DFT results

With HSE06, we obtain for an N atom (bonded to 1 H at 1.00 Å and 3 Ga at 1.96 Å; bonded to the added H; 3.9 Å into the GaN from the interface at the Ga face (0001) of GaN) at interstitial H (charge +1; 5.0 Å into the GaN from the interface at the Ga face (0001) of GaN) in a stack of pseudomorphic Al0.25Ga0.75N layer on a GaN(0001) substrate (remark: one small model of the interface; the alloy is an ordered stand-in) a ground-state IAO charge of N of -0.79 e.
Calculations on an N atom (bonded to O and Co) of intact adsorbed Co(CO)3(NO) on clean Ir(111) (coverage 0.98 per nm²) with RPBE ΔSCF on r²SCAN+rVV10 geometries (remark: its lab check passed, but had no case like this; at best metastable, as a reacted form is lower) yield a BE(N 1s) relative to the Fermi edge with single-line experimental calibration of 400.29 eV.
With HSE06, we obtain for Os_Si in beta-trisilicon tetranitride (P63/m, hexagonal) (charge +1, spin 1/2, about Cs symmetry, nucleus: N with 2 Si at 1.74 to 1.76 Å and 1 Os at 1.84 Å, 1.84 Å from the atom with the most spin) a p-orbital spin population in the atom's PAW sphere of -0.001 electrons.
With r²SCAN+rVV10, we obtain for the etch step (*O)3Si(OH) + H2O(g) + H2O(g) → (*O)2Si(OH)2 + *OH + H2O(g) (H2O breaking the Si-O back bond, with a second H2O as the proton's relay) on amorphous SiO2 surface with 1.4 free OH/nm² (at the Si that starts bonded to O at 1.62, O at 1.63, O at 1.65 and O at 1.66 Å, whose 1.66 Å bond breaks, 1.45 nm² cell) (remark: not checked against measurements; one patch of a glass that a learned potential made; one site of one small amorphous model; the surface is metastable, as it has a lower form) a pre-reaction coadsorption energy of the two molecules (negative values indicate binding) of -1.44 eV, a net energy change from isolated reactants to isolated products of -1.78 eV, a reaction energy from separated reactants to adsorbed products of -2.29 eV and a desorption energy of the gas-phase product of 0.51 eV.
With r2SCAN, we obtain for the Ge_Al-Zr_Al complex in alpha-aluminium oxide (in its lowest form at each charge) (remark: the supercell may bias an open shell's anisotropy; not checked against measurements) a sensitivity of the defect formation energy to biaxial tensile strain in the (001) plane, charge state -1, electron chemical potential at the VBM of -884 meV/% and a strain sensitivity of the charged-state formation energy at the VBM, q = -1, uniaxial tensile stress along [100], signed per unit tensile strain of -312 meV/%.
Calculations on Ge_Sb in tetragonal ordered AlSb0.5As0.5 (P-4m2, tetragonal) (an ordered alloy) with DD-RSH-CAM yield a nearest-neighbour distance d_NN of Ge (neighbour: Al), charge 0 of 2.47 Å, a Ge displacement from the ideal lattice site, charge state 0 of 0.09 Å, a nearest-neighbour distance d_NN of Ge (neighbour: Al), charge -1 of 2.45 Å and a Ge displacement from the ideal lattice site, charge state -1 of 0.00 Å.
With PBEsol, we obtain for Re_C in 4H-carborundum (4H polytype, quasi-cubic (k) C site, charge +3, Re relaxed off the site) (remark: from a small supercell, whose images affect the defect strongly) a Re–C distance for the 2nd to 3rd nearest C atoms among the neighbors of Re and of its initial site of 2.48 Å, a Re–C stretching force constant for the 2nd to 3rd nearest C atoms among the neighbors of Re and of its initial site of 1.9 eV/Å², an interatomic distance between Re and the 4th nearest of the silicon atoms neighboring it or its starting position of 2.70 Å and a Re–Si bond-stretching force constant (4th closest Si atom among the neighbours of Re and of its original site) of 2.1 eV/Å².
With LAK with a full core hole on r²SCAN geometries, we obtain for an O atom (neighbours Zn at 1.97 Å (which has 4 O), Zn at 1.98 Å (4 O), Zn at 2.02 Å (4 O), In at 2.16 Å (6 O)) in amorphous In-Zn oxide (In:Zn = 1:2) (defect-free, quenched sample 3, 1 eV broadening, energy scale calibrated to ZnO's measured peak) (remark: such values missed their lab check; a learned potential made the glass) an E_onset (O K-edge, σ = 0.25 Mb) of 531.91 eV, an E_centroid (O K-edge XAS, 528–548 eV) of 538.49 eV, a photon energy of the 1st of 3 absorption maxima at the oxygen K edge of 534.4 eV, a hν at the 2nd of 3 O K-edge absorption maxima of 537.2 eV and an oxygen K-edge NEXAFS peak position (3rd peak out of 3) of 544.4 eV.
Calculations on H2O2 adsorbed on bare Pd(111) (coverage 0.95 per nm², intact) with rev-vdW-DF2 (remark: at best metastable, as a reacted form is lower in r2SCAN+rVV10) yield a shortest O-Pd bond length between adsorbate and surface of 2.32 Å.
Calculations on a Si atom (bonded to 3 O at 1.61 to 1.65 Å and 1 Si at 2.53 Å; 1.3 Å from the defect's centre; 5.6 Å into the amorphous SiO2 from the other interface) at an O vacancy (charge 0; 5.6 Å into the amorphous SiO2 from the interface) in a stack of (001)Si/SiO2 structure (model no. 3) with PBEsol ΔSCF on HSE06 geometries (remark: atoms' shifts narrowly missed their lab check; one small model of the interface; the frozen core made Si's shifts 12% too large in test molecules) yield a XPS binding-energy shift of Si 2p from the same atom's defect-free value of -0.62 eV, an initial-state contribution to the Si 2p core-level shift relative to the same atom without the defect of -0.01 eV and a final-state relaxation contribution to the Si 2p BE shift vs. the same atom with no defect of -0.61 eV.
Calculations on the reaction Mo((CH3)3CN)(N(CH3)2)2* → Mo(N(CH3)2)2* + (CH3)3CN* on Mo/Si-terminated tetragonal MoSi2(110) with harmonic transition-state theory on rev-vdW-DF2 (remark: this method missed its lab check on barriers) yield a decadic logarithm of the forward rate coefficient in s⁻¹ at 200 °C of 1.0, a decadic logarithm of the forward rate coefficient in s⁻¹ at 300 °C of 3.1, a decadic logarithm of the forward rate coefficient in s⁻¹ at 400 °C of 4.6 and a log10 of the reverse rate constant in s⁻¹ at 300 °C, per site at unit coverages of -3.5.
Calculations on the reaction O2* → 2 O* on Si/Ti-terminated C54-TiSi2(131) (axes a < b < c) with RPBE//rev-vdW-DF2 (remark: not checked against measurements) yield a surface reaction energy ΔE, each adsorbate in its own cell of -5.19 eV.